## CuSb (P63/mmc)
r2SCAN meta-GGA results
volume: 19 Å³ per atom

## C15 Ni$_{2}$Ca
r2SCAN meta-GGA results
mean linear thermal expansion at 300 K in the full quasi-harmonic approximation by r2SCAN: 15.9 10⁻⁶/K
share of the positive part of the expansion at 300 K that modes with a negative Grüneisen parameter cancel, by r2SCAN: 0.00 %

## cubic PtBa$_{2}$Te (Fm$\bar{3}$m), (111) face
r2SCAN meta-GGA results
surface energy: 0.4 J/m²

## DyZrPd6 (P4/mmm)
r2SCAN meta-GGA results
volume: 16 Å³ per atom